Computed values

## N dangling bond (backed by two Si) near the interface of nitrided SiO2 on Si0.75Ge0.25(110) strained to Si, 0.3 Å into the amorphous SiO2 from interface 2, total charge +1, reaction: N-H + H in a bond of the channel → bare N + H2
HSE06 + transition-state theory with a kT/h prefactor results
remark: one path at one site in one model; a route with other bond changes is lower; not checked against measurements
log10 of the ZPE-corrected forward rate constant in s⁻¹ at 125 °C: -15.8
log10 of the ZPE-corrected forward rate constant in s⁻¹ at 400 °C: -3.8

## V_N defect in the interface region of Si2N2O on Si(001), 0.2 Å into the Si from interface 1, total charge +1, reaction: the N vacancy + H2 → 2 H on its cations
r2SCAN + transition-state theory with a kT/h prefactor results
remark: one path at one site in one model; not checked against measurements
log10 of the ZPE-corrected forward rate constant in s⁻¹ at 125 °C: 0.4
log10 of the ZPE-corrected forward rate constant in s⁻¹ at 400 °C: 5.7
log10(k_reverse [s⁻¹]) at 125 °C, incl. ZPE: -17.0
log10(k_reverse [s⁻¹]) at 400 °C, incl. ZPE: -4.5

## O vacancy near the interface of amorphous Al2O3 on the (001) surface of bixbyite In2O3, 5.2 Å into the amorphous Al2O3 from interface 1, total charge +2, reaction: H in the O vacancy + H on a nearby anion → the vacancy + H2
HISS + transition-state theory with a kT/h prefactor results
remark: one path at one site in one model; not checked against measurements
log10 of the ZPE-corrected forward rate constant in s⁻¹ at 125 °C: 5.0
log10 of the ZPE-corrected forward rate constant in s⁻¹ at 400 °C: 8.5
log10(k_reverse [s⁻¹]) at 125 °C, incl. ZPE: 8.5
log10(k_reverse [s⁻¹]) at 400 °C, incl. ZPE: 10.6

## oxygen vacancy near the a-SiO2/a-InGaZnO4 interface, 2.2 Å into the amorphous InGaZnO4 from interface 1, total charge +1, reaction: H in the O vacancy → the vacancy + H on a nearby anion
HSE06 + transition-state theory with a kT/h prefactor results
remark: one path at one site in one model; an end point may not be fully relaxed; may include a change elsewhere in the stack; not checked against measurements
log10 of the ZPE-corrected forward rate constant in s⁻¹ at 125 °C: -5.2
log10 of the ZPE-corrected forward rate constant in s⁻¹ at 400 °C: 2.4

## SiO2 on Si(001), Si dangling bond (backed by three Si, a model of the Pb1 centre) near the interface, 0.6 Å into the Si from interface 2, total charge 0, reaction: Si-H + H2O → Si-OH + H2
r2SCAN+rVV10 + transition-state theory with a kT/h prefactor results
remark: one path at one site in one model; not checked against measurements
log10 of the ZPE-corrected forward rate constant in s⁻¹ at 125 °C: -3.8
log10 of the ZPE-corrected forward rate constant in s⁻¹ at 400 °C: 3.3

## threefold-coordinated As with a dangling bond, bonded to one As, one Ga and one In, near the interface of Al2O3 on the As-terminated In0.5Ga0.5As(001) surface, 1.4 Å into the In0.5Ga0.5As from interface 2, the lower As-terminated (001) face of In0.5Ga0.5As against Al2O3, total charge 0, reaction: As• + NH3 → As-NH2 + H
HISS + transition-state theory with a kT/h prefactor results
remark: one path at one site in one model; the bonds that change differ from those named; the released atom ends up bonded, not free; not checked against measurements
log10 of the ZPE-corrected forward rate constant in s⁻¹ at 125 °C: 2.3
log10 of the ZPE-corrected forward rate constant in s⁻¹ at 400 °C: 6.9

## C dangling bond (backed by three Si, a C adatom over a second-layer C) near the interface of nitrided SiO2 on the polar faces of 4H-SiC, 0.5 Å into the amorphous SiO2 from interface 1, the Si face, (0001), of 4H-SiC against nitrided SiO2, total charge +1, reaction: C-H + H in a bond of the channel → bare C + H2
r2SCAN + transition-state theory with a kT/h prefactor results
remark: one path at one site in one model; the bonds that change differ from those named; an end point may not be fully relaxed; more than one step, with one saddle converged; the same calculation in HSE06 missed its lab check
log10 of the ZPE-corrected forward rate constant in s⁻¹ at 125 °C: -0.9
log10 of the ZPE-corrected forward rate constant in s⁻¹ at 400 °C: 5.0

## V_O defect in the vicinity of the interface between HfO2/SiO2 and Si0.75Ge0.25(001) coherently strained to Si, 0.7 Å into the amorphous SiO2 from interface 1, the upper (001) face of Si0.75Ge0.25 against SiO2, total charge +1, reaction: among the atoms of Si-H-Si, a step that breaks Si-H and forms Si-Si and O-H
HISS + transition-state theory with a kT/h prefactor results
remark: one path at one site in one model; a more direct path may be much lower; not checked against measurements
log10 of the ZPE-corrected forward rate constant in s⁻¹ at 125 °C: -18.0
log10 of the ZPE-corrected forward rate constant in s⁻¹ at 400 °C: -5.2

## oxygen vacancy near the a-HfO2/a-In3GaZn2O8 interface, 2.9 Å into the amorphous In3GaZn2O8 from interface 1, total charge +2, reaction: H in the O vacancy + H on a nearby anion → the vacancy + H2
r2SCAN + transition-state theory with a kT/h prefactor results
remark: one path at one site in one model; an end point may not be fully relaxed; more than one step, with one saddle converged; not checked against measurements
log10 of the ZPE-corrected forward rate constant in s⁻¹ at 125 °C: 5.2
log10 of the ZPE-corrected forward rate constant in s⁻¹ at 400 °C: 8.6
log10(k_reverse [s⁻¹]) at 125 °C, incl. ZPE: 7.6
log10(k_reverse [s⁻¹]) at 400 °C, incl. ZPE: 10.0

## a regular O atom near the interface of amorphous HfO2 on amorphous InGaZnO4, 2.7 Å into the amorphous InGaZnO4 from interface 1, total charge +1, reaction: O-H → H on another O, sought towards the channel's middle
HSE06 + transition-state theory with a kT/h prefactor results
remark: one path at one site in one model; may include a change elsewhere in the stack; not checked against measurements
log10 of the ZPE-corrected forward rate constant in s⁻¹ at 125 °C: 4.8
log10 of the ZPE-corrected forward rate constant in s⁻¹ at 400 °C: 8.3
log10(k_reverse [s⁻¹]) at 125 °C, incl. ZPE: 10.0
log10(k_reverse [s⁻¹]) at 400 °C, incl. ZPE: 11.4

## near-interface trivalent silicon (two Si back bonds, one O back bond), HfO2/SiO2 bilayer on Si(001), 0.5 Å into the Si from interface 4, the lower (001) face of Si against SiO2, total charge -1, reaction: Si-H + H in a bond of the channel → bare Si + H2
r2SCAN + transition-state theory with a kT/h prefactor results
remark: one path at one site in one model; the bonds that change differ from those named; the same calculation in HSE06 missed its lab check
log10 of the ZPE-corrected forward rate constant in s⁻¹ at 125 °C: -3.3
log10 of the ZPE-corrected forward rate constant in s⁻¹ at 400 °C: 3.6

## three-coordinated Ge defect (2 × Ge, 1 × O neighbors) near the interface of Ge(001) with GeO2, 0.9 Å into the Ge from interface 1, total charge 0, reaction: Ge-H → bare Ge + H on a nearby anion
HISS + transition-state theory with a kT/h prefactor results
remark: one path at one site in one model; not checked against measurements
log10 of the ZPE-corrected forward rate constant in s⁻¹ at 125 °C: 1.2
log10 of the ZPE-corrected forward rate constant in s⁻¹ at 400 °C: 6.2